{"compound": "Cs₃OsCl₇", "space_group": "P4/mbm", "method": "r²SCAN+rVV10", "field gradient Vzz (Os) [×10²¹ V/m²]": 41.0, "field gradient's asymmetry (Os)": 0.04, "quadrupole coupling size (Os) [MHz]": 854, "highest NQR line (Os) [MHz]": 427}
{"compound": "V₂IrC", "space_group": "R3m", "method": "r²SCAN", "field gradient Vzz (Ir) [×10²¹ V/m²]": -15.5, "field gradient's asymmetry (Ir)": 0.00, "quadrupole coupling size (Ir) [MHz]": 306, "highest NQR line (Ir) [MHz]": 153}
{"compound": "Bi₃AuO₆", "space_group": "P2/m", "method": "r²SCAN", "field gradient Vzz (Au) [×10²¹ V/m²]": 18.6, "field gradient's asymmetry (Au)": 0.30, "quadrupole coupling size (Au) [MHz]": 246, "highest NQR line (Au) [MHz]": 125}
{"compound": "CuIrSiS₄", "space_group": "Imma", "method": "r²SCAN", "field gradient Vzz (Ir) [×10²¹ V/m²]": -8.53, "field gradient's asymmetry (Ir)": 0.52, "quadrupole coupling size (Ir) [MHz]": 168, "highest NQR line (Ir) [MHz]": 87.9}
{"compound": "HgAs2", "space_group": "C2/m", "method": "r²SCAN+rVV10", "field gradient Vzz (Hg) [×10²¹ V/m²]": -68.8, "field gradient's asymmetry (Hg)": 0.25, "quadrupole coupling size (Hg) [MHz]": 644, "highest NQR line (Hg) [MHz]": 325}
{"compound": "LaIrPtAl₂", "space_group": "P4/nmm", "method": "r²SCAN", "field gradient Vzz (Ir) [×10²¹ V/m²]": 27.7, "field gradient's asymmetry (Ir)": 0.00}
{"compound": "TlCuHgSe₂", "space_group": "P2/c", "method": "r²SCAN+rVV10", "field gradient Vzz (Hg) [×10²¹ V/m²]": -16.5, "field gradient's asymmetry (Hg)": 0.58, "quadrupole coupling size (Hg) [MHz]": 154, "highest NQR line (Hg) [MHz]": 81.2}
{"compound": "La₄PdC", "space_group": "C2/c", "method": "r²SCAN", "field gradient Vzz (Pd) [×10²¹ V/m²]": -12.0, "field gradient's asymmetry (Pd)": 0.81, "quadrupole coupling size (Pd) [MHz]": 192, "highest NQR line (Pd) [MHz]": 52.3, "field gradient's asymmetry (C)": 0.07}
{"compound": "Y₆Au₂Se", "space_group": "P2₁/c", "method": "r²SCAN", "field gradient Vzz (Au) [×10²¹ V/m²]": 21.0, "field gradient's asymmetry (Au)": 0.93, "quadrupole coupling size (Au) [MHz]": 277, "highest NQR line (Au) [MHz]": 157}
{"compound": "La₂Ir₃PtSi₄", "space_group": "P4̄m2", "method": "r²SCAN", "field gradient Vzz (Pt) [×10²¹ V/m²]": -0.30, "field gradient's asymmetry (Pt)": 0.00}
{"compound": "MgPtAl", "space_group": "Pnma", "method": "r²SCAN", "field gradient Vzz (Pt) [×10²¹ V/m²]": 12.1, "field gradient's asymmetry (Pt)": 0.62}
{"compound": "FeNi4Pt4", "space_group": "I4/mmm", "method": "r²SCAN", "field gradient Vzz (Pt) [×10²¹ V/m²]": -2.62, "field gradient's asymmetry (Pt)": 0.46}
{"compound": "Fe₂IrI₈", "space_group": "Cm", "method": "r²SCAN+U+rVV10", "field gradient Vzz (Ir) [×10²¹ V/m²]": -1.17, "field gradient's asymmetry (Ir)": 0.95, "quadrupole coupling size (Ir) [MHz]": 23.1, "highest NQR line (Ir) [MHz]": 13.2}
{"compound": "TiRuIrPt", "space_group": "Pmmm", "method": "r²SCAN", "field gradient Vzz (Ru) [×10²¹ V/m²]": -1.28, "field gradient's asymmetry (Ru)": 0.68}
{"compound": "La₂Rh₃PtGe₄", "space_group": "P4̄m2", "method": "r²SCAN", "field gradient Vzz (Pt) [×10²¹ V/m²]": 1.06, "field gradient's asymmetry (Pt)": 0.00}
{"compound": "Ca2MgIrO6", "space_group": "P21/c", "method": "r²SCAN", "field gradient Vzz (Ir) [×10²¹ V/m²]": -1.85, "field gradient's asymmetry (Ir)": 0.31, "quadrupole coupling size (Ir) [MHz]": 36.5, "highest NQR line (Ir) [MHz]": 18.6}